We ran MACE-MPA-0 (machine-learned potential) on PbGe2SiSe5 (Cm) and found that its lowest zone-center optical phonon frequency (negative if imaginary) is -264.1 cm^-1.
We ran MACE-MPA-0 (machine-learned potential) on LaMn2Li3 (P6/mmm) (remark: not the ground state) and found that its lowest zone-center optical phonon frequency (negative if imaginary) is 82.67 cm^-1.
We ran PBE on SnF2 (P41212) (+1.6% uniaxial strain along [100], other dimensions held) and found that its lowest zone-center optical phonon frequency (negative if imaginary) is 31.00 cm^-1.
When Ga2SiTe (P3m1) (+1% (0001) biaxial strain) is calculated with PET-OMat-S+D3(BJ) (machine-learned potential), the lowest zone-center optical phonon frequency (negative if imaginary) is 45.70 cm^-1.
We ran SevenNet-0+D3(BJ) (machine-learned potential) on MgZnO2 (Pmn21) and found that its lowest zone-center optical phonon frequency (negative if imaginary) is 111.5 cm^-1.
When CsKBrI (P4mm) is calculated with PBEsol, the lowest zone-center optical phonon frequency (negative if imaginary) is 24.14 cm^-1, the ε∞ (isotropic average) is 2.724, the static refractive index n(0) averaged over directions is 1.651 and the ne − no is -0.008.
When NbMnFe4 (P63mc) is calculated with SevenNet-0 (machine-learned potential), the lowest zone-center optical phonon frequency (negative if imaginary) is 81.01 cm^-1.
We ran PBE on CsRbMnH6 (F-43m) and found that its lowest zone-center optical phonon frequency (negative if imaginary) is 60.62 cm^-1.
When mixed-valence perovskite CsAuCl3 is calculated with PBEsol, the lowest zone-center optical phonon frequency (negative if imaginary) is 37.61 cm^-1.
We ran rigid-ion Morse (force field) on Al2GeSiO7 (Cm) and found that its lowest zone-center optical phonon frequency (negative if imaginary) is -73.96 cm^-1.
When LiMg2Pt (Fm-3m) (-1% (001) biaxial strain) is calculated with PBEsol, the lowest zone-center optical phonon frequency (negative if imaginary) is 165.3 cm^-1.
We ran SevenNet-0+D3(BJ) (machine-learned potential) on Cu2GaScO4 (P-3m1) and found that its lowest zone-center optical phonon frequency (negative if imaginary) is 36.24 cm^-1.
We ran PBE on TiTaRu2 (P4/mmm) and found that its lowest zone-center optical phonon frequency (negative if imaginary) is 121.3 cm^-1.
When Ba2Fe4S3Se3 (Amm2) is calculated with SevenNet-l3i5 (machine-learned potential), the lowest zone-center optical phonon frequency (negative if imaginary) is 20.13 cm^-1.
When K2SrCdSb2 (Pmc21) is calculated with PET-MAD-S 1.6 (machine-learned potential), the lowest zone-center optical phonon frequency (negative if imaginary) is 50.84 cm^-1.
We ran PBE+U on a two-dimensional crystal of NiCl2 (nickel chloride) and found that its lowest zone-center optical phonon frequency (negative if imaginary) is 152.3 cm^-1.
When YSc2InN4 (I4/mmm) is calculated with r²SCAN (remark: doubtful: two programs disagree under PBEsol), the lowest zone-center optical phonon frequency (negative if imaginary) is 143.2 cm^-1.
When SrGe6N8 (Imm2) is calculated with MACE-MPA-0 (machine-learned potential), the lowest zone-center optical phonon frequency (negative if imaginary) is 42.70 cm^-1.
We ran PET-OMat-S (machine-learned potential) on NaAgClBr (R3m) and found that its lowest zone-center optical phonon frequency (negative if imaginary) is 57.47 cm^-1.
When wurtzite SiGe (-0.8% (0001) biaxial strain) is calculated with Tersoff (force field), the lowest zone-center optical phonon frequency (negative if imaginary) is 128.1 cm^-1.
When ScGaN2 (Pmmn) (lattice fixed to that of ScInN2) is calculated with PBE, the lowest zone-center optical phonon frequency (negative if imaginary) is -180.5 cm^-1.
We ran MACE-MPA-0 (machine-learned potential) on LiLaRu2O6 (Imm2) and found that its lowest zone-center optical phonon frequency (negative if imaginary) is 75.76 cm^-1.
We ran r²SCAN on Ba2SrHf3O9 (P4/mmm) and found that its lowest zone-center optical phonon frequency (negative if imaginary) is 41.61 cm^-1.
When WS3 (tungsten trisulfide) (Pm-3m) (-2.4% (111) biaxial strain) is calculated with r²SCAN (remark: doubtful), the lowest zone-center optical phonon frequency (negative if imaginary) is -50.07 cm^-1.
When Li3PS4 (I-42m) (+1% uniaxial strain along [110]) is calculated with PET-OMat-S (machine-learned potential), the lowest zone-center optical phonon frequency (negative if imaginary) is 98.44 cm^-1.
When MgGeN2 (magnesium germanium nitride) (P3m1) is calculated with r²SCAN, the lowest zone-center optical phonon frequency (negative if imaginary) is 165.1 cm^-1.
When Sn3Si5 (P-43m) (-1.2% uniaxial strain along [111]) is calculated with MACE-MPA-0 (machine-learned potential), the lowest zone-center optical phonon frequency (negative if imaginary) is 78.60 cm^-1.
We ran PET-MAD-S 1.6 (machine-learned potential) on Li2HfWS6 (R3) and found that its lowest zone-center optical phonon frequency (negative if imaginary) is 70.65 cm^-1.
When GeSiC2 (P3m1) is calculated with PBEsol, the lowest zone-center optical phonon frequency (negative if imaginary) is 131.2 cm^-1.
We ran rev-vdW-DF2 on WNbTe4 (P-6m2) and found that its lowest zone-center optical phonon frequency (negative if imaginary) is 24.63 cm^-1.
We ran PBEsol on MgTiO3 (C2/m) and found that its lowest zone-center optical phonon frequency (negative if imaginary) is 129.0 cm^-1.
When WMoS4 (P-6m2) (+1.5% (0001) biaxial strain) is calculated with GFN1-xTB (tight binding) (remark: doubtful: it relaxed to a cell whose proportions differ from the given one's by over 8%), the lowest zone-center optical phonon frequency (negative if imaginary) is 22.26 cm^-1.